Calculated properties

ωB97M-V/SMD//B3LYP-D4 predicts that the Ge-Ge bond of Ge(OH)3-GeH3, a cluster model of Ge, cleaved in water by acid hydrolysis with H3O⁺ (3 additional explicit H₂O, etchant at 1 mol L⁻¹, associative reaction path) (remark: this method missed its lab check; in ωB97M-V/SMD it lies below a neighboring minimum, so is no barrier from that side; probably too high, as the hydronium must stay beside the bond) has a Gibbs energy of the third transition state relative to the separated reactants (2 H transfers, 25 °C) of 191.4 kJ/mol.
PBE0-D3(BJ)/SMD//B3LYP-D4 gives Si(OSiH3)F2–OSiH3 + H2O (aqueous Si–O cleavage assisted by H3PO4, SiO2 cluster model) (3 additional explicit H₂O, etchant at 1 mol L⁻¹, associative reaction path) (remark: this method missed its lab check) a Gibbs energy of the third transition state relative to the separated reactants (H transfer, 25 °C) of 42.8 kJ/mol and a Gibbs energy of the third intermediate relative to the separated reactants (adduct, 25 °C) of 44.1 kJ/mol.
ωB97M-V/SMD//B3LYP-D4 gives the aqueous cleavage of the Si-O bond of Si(OH)3-OHf(OH)3 (a cluster model of a silicate of Hf) by H3PO4 (3 further explicit waters, etchant at 1 mol/L, associative path) (remark: this method missed its lab check; in ωB97M-V/SMD it lies below a neighboring minimum, so is no barrier from that side; includes the metal's uptake of water; the metal may hold too few waters; forms with a further bridge, which can be much lower, were left out) a Gibbs energy of the third transition state relative to the separated reactants (H transfer, 25 °C) of -11.1 kJ/mol.
LC-ωPBE-D3(BJ)/SMD//B3LYP-D4 gives the wet-etch reaction in which HF in water breaks the Si-Si bond of silicon modeled as a Si(OH)3-Si(SiH3)3 cluster (3 additional explicit H₂O, etchant at 1 mol L⁻¹, associative reaction path) (remark: this method missed its lab check; in ωB97M-V/SMD it lies below a neighboring minimum, so is no barrier from that side) a Gibbs energy of the third transition state relative to the separated reactants (H transfer, 25 °C) of 44.5 kJ/mol.
ωB97M-V/SMD//B3LYP-D4 gives the aqueous cleavage of the Si-Si bond of Si(OH)3-SiH2CH3 (a cluster model of carbon-doped silicon) by F⁻ (3 additional explicit H₂O, etchant at 1 mol L⁻¹, associative reaction path) (remark: this method missed its lab check; in ωB97M-V/SMD it lies below a neighboring minimum, so is no barrier from that side) a Gibbs energy of the third transition state relative to the separated reactants (H transfer, 25 °C) of 46.3 kJ/mol.
ωB97M-V/SMD//B3LYP-D4 predicts that aqueous In-As scission with H2SO4 as the etching species (In(OH)2(H2O)-AsH2 cluster for InAs) (microsolvated by 3 additional H2O, c(preassociated etchant) = 1 mol/L, entering ligand first adds to the metal center) (remark: this method missed its lab check; includes the metal's uptake of water; the metal may hold too few waters) has a Gibbs energy of the third transition state relative to the separated reactants (In-As breaks, 25 °C) of -33.4 kJ/mol and a Gibbs energy of the product complex relative to the separated reactants (25 °C) of -63.4 kJ/mol.
PBE0-D3(BJ)/SMD//B3LYP-D4 gives the H2F3⁻-induced splitting of the Si–N bond of the water-solvated silicon nitride cluster Si(NH2)2(OH)-N(SiH3)2 (3 additional explicit H₂O, etchant at 1 mol L⁻¹, associative reaction path) (remark: this method missed its lab check; the vibrations don't confirm a saddle) a Gibbs energy of the third transition state relative to the separated reactants (Si-F forms, 25 °C) of -17.2 kJ/mol.